First-principles data

compound, symmetry, system, functional, median velocity of phonons carrying heat along the best-conducting direction [km s⁻¹], median lifetime of heat-carrying phonons along the direction of highest thermal conductivity [ps]
BiScTe3, R3m, at 300 K, r2SCAN+rVV10, 1.1, 18
Sc2(TeO3)3, P63/m, at 600 K, r²SCAN, 1.9, 3.3